At the r2SCAN+rVV10 level, SnZrNiS3 [No. 63] shows a reflectance at 450 nm of 43 %, a reflectance at 550 nm of 43 %, a reflectance at 633 nm of 47 % and a reflectance at 650 nm of 48 %.